Within HSEsol, a (11-20)-oriented surface of SrYAu2Zn2 intermetallic [P-3m1, trigonal] (9.1 Å thick film) (remark: doubtful) is found to have a density of states within about 0.2 eV of the Fermi level of 0.608 states/eV per atom.
Within HISS+SOC, LaAu2GaSn [P4/nmm] is found to have a density of states within about 0.2 eV of the Fermi level of 0.280 states/eV per atom.
A (001)-oriented surface of Sc2SbS [Pnma, orthorhombic] (6.5 Å thick film) was studied in vdW-DF-cx, where its density of states within about 0.2 eV of the Fermi level equals 0.992 states/eV per atom.
A (100)-oriented surface of Au2Cu2Sn intermetallic [P4/mbm, tetragonal] (13.8 Å thick film) was studied in PBEsol, where its density of states within about 0.2 eV of the Fermi level equals 0.319 states/eV per atom.
Within PBEsol, the (100) surface of CaPd2Sn [Pna21] (3.7 Å film) is found to have a density of states within about 0.2 eV of the Fermi level of 0.576 states/eV per atom.
Within PBEsol, a (010)-oriented surface of MgRh3In2 intermetallic [Cmmm, orthorhombic] (13.4 Å thick film) is found to have a density of states within about 0.2 eV of the Fermi level of 0.456 states/eV per atom.
MoPd3 intermetallic [R-3m, rhombohedral] was studied in HSE06, where its density of states within about 0.2 eV of the Fermi level equals 0.737 states/eV per atom and its mean Fermi velocity equals 5.457 10⁵ m/s.
Within r2SCAN, a (11-20) thin film of In2CoNiSb2 (indium cobalt nickel antimonide) (~9 Å thick ({110} of the parent cubic lattice)) is found to have a density of states within about 0.2 eV of the Fermi level of 0.576 states/eV per atom.
Within HSE06, a (010)-oriented surface of Pt3Pd2Ga intermetallic [C2/m, monoclinic] (8.4 Å thick film) is found to have a density of states within about 0.2 eV of the Fermi level of 0.654 states/eV per atom.
Within HSE06, a (010)-oriented surface of FeNi5 intermetallic [Cmmm, orthorhombic] (20.8 Å thick film) is found to have a density of states within about 0.2 eV of the Fermi level of 0.270 states/eV per atom, a spin polarisation near the Fermi level of -12.14 % and a largest spin moment on one atom of 3.462 μB.
Within PBEsol, the (110) surface of Sc5IrIn4 [P4/mmm] (4.5 Å film) (remark: doubtful) is found to have a density of states within about 0.2 eV of the Fermi level of 0.757 states/eV per atom.
Within rVV10, a sheet of TaSn3SSe7 [Pm] (2 layers) is found to have a density of states within about 0.2 eV of the Fermi level of 0.171 states/eV per atom.
Within r2SCAN, the (101) surface of VMo4Si3 [I4/mcm] (4.3 Å film) is found to have a density of states within about 0.2 eV of the Fermi level of 0.597 states/eV per atom.
C40 NbSi2 [P6222] was studied in LDA, where its density of states within about 0.2 eV of the Fermi level equals 0.379 states/eV per atom.
Within vdW-DF-C09, the (110) surface of VAgAl2 [P4/mmm] (3.9 Å film) is found to have a density of states within about 0.2 eV of the Fermi level of 0.465 states/eV per atom.
Within LDA, a (10-10)-oriented surface of Ti2NiAl3 intermetallic [P6_3/mmc, hexagonal] (8.8 Å thick film) is found to have a density of states within about 0.2 eV of the Fermi level of 1.151 states/eV per atom, a spin polarisation near the Fermi level of 0.56 % and a largest spin moment on one atom of 0.307 μB.
Within PBEsol, a (100)-oriented surface of Ti2TaRu3 intermetallic [Cmmm, orthorhombic] (8.7 Å thick film) is found to have a density of states within about 0.2 eV of the Fermi level of 0.738 states/eV per atom.
Within LDA, a (110)-oriented surface of MgAg8Sn2 intermetallic [C2/m, monoclinic] (7.9 Å thick film) is found to have a density of states within about 0.2 eV of the Fermi level of 0.452 states/eV per atom.
L12 AuCu3 [Pm-3m] was studied in r2SCAN, where its density of states within about 0.2 eV of the Fermi level equals 0.257 states/eV per atom and its mean Fermi velocity equals 9.003 10⁵ m/s.
A (100)-oriented surface of La3Pd intermetallic [Pnma, orthorhombic] (3.6 Å thick film) was studied in PBEsol, where its density of states within about 0.2 eV of the Fermi level equals 2.326 states/eV per atom.
Within LDA, FeNi2 [P-62m] is found to have a density of states within about 0.2 eV of the Fermi level of 0.910 states/eV per atom, a spin polarisation near the Fermi level of -63.61 % and a largest spin moment on one atom of 2.793 μB.
The (11-20) surface of ScAuSi [P-6m2] (6.3 Å film) was studied in HSE06, where its density of states within about 0.2 eV of the Fermi level equals 0.320 states/eV per atom.
Within HSE06, Ag4Cu intermetallic [P4/mmm, tetragonal] is found to have a density of states within about 0.2 eV of the Fermi level of 0.239 states/eV per atom.
Within PBEsol, a (001) thin film of SrIrIn2 intermetallic (with a thickness of about 8 Å) (remark: doubtful) is found to have a density of states within about 0.2 eV of the Fermi level of 0.569 states/eV per atom.